{"formula": "NaLiPb2Cl6", "sg": "R3, No. 146", "xc": "DFT (LDA)", "electron effective mass [mₑ]": 1.32}
{"formula": "MgMo5Se8", "sg": "F-43m, No. 216", "xc": "DFT (LDA)", "ΔE_f [eV per atom]": -0.31}
{"formula": "β-Nb2C", "sg": "P-31m", "case": "at 9 GPa", "xc": "DFT-r2SCAN", "cell volume per atom [Å³/atom]": 13.6}
{"formula": "CdSc2SnO6", "sg": "R3, No. 146", "case": "with the lattice vectors of MgSc2SnO6", "xc": "DFT-PBEsol", "bulk modulus B_0 [GPa]": 220}
{"formula": "Ta6FeBi2", "sg": "P-62m", "xc": "DFT-PBEsol", "remark": "without LO-TO splitting", "highest phonon wavenumber at q = 0 (without LO–TO splitting) [cm-1]": 245}
{"formula": "HfZr4MoSi4", "sg": "P4/m, No. 83", "xc": "DFT-r2SCAN", "volumetric mass density [g cm⁻³]": 7.025, "mean NN distance [angstrom]": 2.598, "a [angstrom]": 6.886, "lattice constant c [angstrom]": 3.747, "Zr-site bond length averaged over the 6 nearest neighbours [angstrom]": 2.775}
{"formula": "Ag4NiIn3", "sg": "P2/m, No. 10", "xc": "DFT-PBEsol", "cell volume per atom [Å³/atom]": 17.9}
{"formula": "POFCl2", "sg": "P21/c, No. 14", "xc": "r²SCAN+D3(BJ)", "cell volume per atom [Å³/atom]": 20.6}
{"formula": "Ag2Sn5", "sg": "C2/m, No. 12", "case": "with the lattice vectors of Ag2In5", "xc": "DFT-PBEsol", "mean NN distance [angstrom]": 2.997, "Sn-site bond length averaged over the 12 nearest neighbours [angstrom]": 3.206}
{"formula": "Al2WO6", "sg": "P-31m, No. 162", "xc": "TASK", "hole effective mass m_h* harmonically averaged over directions [mₑ]": 0.831}
{"formula": "NpSe", "sg": "Pm-3m", "xc": "PBEsol+SOC", "net magnetization [μB/atom]": 2.12}
{"formula": "NiCu4In3", "sg": "P3m1", "xc": "SCAN+rVV10", "remark": "doubtful: it includes the strain energy of another functional's geometry", "ΔE_f [eV per atom]": 0.30}
{"formula": "TiS2", "sg": "Pa-3", "xc": "r²SCAN+D3(BJ)", "density of states N(E) averaged over approximately E_F ± 0.4 eV [states/eV per atom]": 0.488, "arithmetic mean of the Voigt and Reuss shear moduli [GPa]": 45.88, "Hill Young's modulus E_H [GPa]": 121.5, "total-energy difference E − E_C2/m [meV/atom]": 108.1, "Voigt-Reuss-Hill Poisson ratio ν_VRH": 0.324, "v_L (polycrystal) [km/s]": 7.100}
{"formula": "YRh2B2C", "sg": "I4/mmm, No. 139", "xc": "DFT-HSE06", "cell volume per atom [Å³/atom]": 12.1}
{"formula": "ZrNbPt12Sb2", "sg": "I4/mmm, No. 139", "xc": "DFT-PBEsol", "density of states N(E) averaged over approximately E_F ± 0.4 eV [states/eV per atom]": 0.626, "arithmetic mean of the Voigt and Reuss shear moduli [GPa]": 63.41, "Hill Young's modulus E_H [GPa]": 174.3, "second-order elastic constant C11 [GPa]": 291.9, "second-order elastic constant C12 [GPa]": 196.5, "second-order elastic constant C13 [GPa]": 195.6}
{"formula": "MoCo", "sg": "R-3m", "xc": "WC", "remark": "not the ground state", "net magnetization [μB/atom]": 0.28}